DFT results

- triclinic rubidium iron sulfide Rb₄Fe₂S₅ (space group P1̄), (110) facet, outermost layer Rb, subsurface 2 Rb, from the bulk band edges: r2SCAN+rVV10 electron affinity 2.30 eV
- orthorhombic BaSiO₃, (001) facet, outermost layer O, subsurface Ba, from the bulk band edges: r2SCAN meta-GGA electron affinity 0.16 eV